Task: estimate the r2SCAN+rVV10 result for a 5-atom W cluster on bare Si(100), with buckled dimers (p(2×2)) (lowest form found, unreacted with the surface) (remark: this method missed its lab check; an atom lies within the surface; a larger cell may hold a lower, longer shape; rests on an intact structure that is metastable against reacting with the surface; the flat form isn't level).
Answer: energy per atom relative to the bulk metal 2.02 eV, binding energy per atom against free atoms (positive if bound) 6.34 eV and energy to split into adsorbed clusters of 3 and 2 atoms 1.29 eV

Task: estimate the DFT (PBEsol) result for a 4-atom Ru cluster on α-cristobalite SiO2(101) with 4.9 NH2 per nm² (lowest form found, unreacted with the surface) (remark: the same calculation in r2SCAN+rVV10 missed its lab check; may include a change of the surface itself; the surface is metastable, as it has a lower form; the flat form isn't level).
Answer: energy per atom relative to the bulk metal 3.59 eV, binding energy per atom against free atoms (positive if bound) 4.17 eV and energy to split into adsorbed clusters of 2 and 2 atoms 2.69 eV

Q: What does rev-vdW-DF2 give for a cluster of 5 Pt atoms on the bare monoclinic HfO2(-111) surface (lowest form found, unreacted with the surface) (remark: the same calculation in r2SCAN+rVV10 missed its lab check)?
A: The energy per atom relative to the bulk metal is 1.56 eV and the energy to split into adsorbed clusters of 3 and 2 atoms is 2.14 eV.

Task: estimate the r2SCAN+rVV10 result for Rh6 cluster on freestanding monolayer MoS2 with one in 16 top S atoms missing (lowest form found, unreacted with the surface) (remark: this method missed its lab check; rests on an intact structure that is metastable against reacting with the surface; the program warned about an electronic state).
Answer: energy per atom relative to the bulk metal 1.66 eV and binding energy per atom against free atoms (positive if bound) 4.13 eV